DFT results

transition-state theory on r2SCAN+rVV10 run on clean Co(0001), reaction MoO2Cl2 → MoOCl2* + O*, 10 Pa gas pressure, 0.84 nm² cell (remark: this method missed its lab check on sticking probabilities; with estimated vibrations) finished: log₁₀ of the Arrhenius prefactor for the surface reaction starting from the adsorbed state, in s⁻¹, at 250 °C = 13.2, log10 of the forward rate constant from the adsorbed state (s⁻¹) at 250 °C = 5.5
r2SCAN+rVV10//rev-vdW-DF2 run on the reaction CH2C* → CHC* + H* on W(110) (remark: not checked against measurements) finished: reaction energy relative to isolated adsorbed species, without coadsorbate interactions = -1.32 eV
ωB97M-V//r2SCAN+rVV10 run on bare bixbyite In2O3(111) surface, reaction In* + 3 HCl(g) + 2 NMe3(g) → In vacancy holding 3 H + InCl3(NMe3)2(g) at a top In atom (originally bonded to 5 O), 1.78 nm² supercell (remark: not checked against measurements) finished: ΔE_overall per atom removed = -4.05 eV
LAK on r2SCAN geometries run on a-InGaZnO4 (cooling rate 270 K/ps), O atom (bonded to 3 In and 1 Zn at 2.02 to 2.32 Å), melt-quench model no. 7, without defects (remark: such values missed their lab check; a learned potential made the glass) finished: C_Q (e²qQ/h) of ¹⁷O = -3.32 MHz
r2SCAN with HSE06 band edges run on rhombohedral BaTiO3 (R3m), La on Ti's site (remark: a further charge may be stable; this method missed its lab check) finished: upper limit of the stable charge-state range = 0.00 e, lowest value of q among the stable charge states = -1 e
B2GP-PLYP-D3(BJ)//ωB97X-D3(BJ) run on gas-phase reaction e + C2F5CH2OH → CH2OH⁺ + C2F5 + 2e, parent molecule: 2,2,3,3,3-pentafluoro-1-propanol (remark: this method's mean absolute error is over its lab check's limit) finished: 0 K thermochemical limit for the reaction = 11.34 eV
r2SCAN run on a-InZnO (In:Zn = 1:3), O atom (neighbours Zn at 2.01 Å (which has 4 O), Zn at 2.03 Å (4 O), In at 2.20 Å (5 O), In at 2.32 Å (6 O); 3.14 Å from the defect) at an O vacancy (charge +1; the missing O was bonded to 4 Zn; nearest metals Zn at 1.9 Å, Zn at 2.1 Å, Zn at 2.3 Å, Zn at 2.4 Å and Zn at 3.4 Å) (remark: not checked against measurements; a learned potential made the glass; the structure isn't a minimum in HSE06; it may ionize in a larger cell; this form is never the stable one in HSE06) finished: one-third of the trace of the ¹⁷O hyperfine tensor = -34.1 MHz, ¹⁷O hyperfine principal value (smallest in magnitude) = -28.7 MHz, principal ¹⁷O hyperfine coupling constant of intermediate magnitude = -28.7 MHz, ¹⁷O hyperfine principal value (largest in magnitude) = -44.9 MHz
one-shot HSE06 on r2SCAN+rVV10 orbitals and geometries run on M-phase (P21/c) Hf0.5Zr0.5O2 (111) film with 5 layers of metal ions and vacuum on both sides, Hf/Zr alternating plane by plane, ε_xx = ε_yy = -1.5%, unpassivated (remark: not checked against measurements; the k-mesh can miss a band edge) finished: electron affinity χ referenced to the bulk CBM on the side with the higher vacuum level = 2.59 eV, bulk-referenced electron affinity (lower-vacuum-level side) = 2.55 eV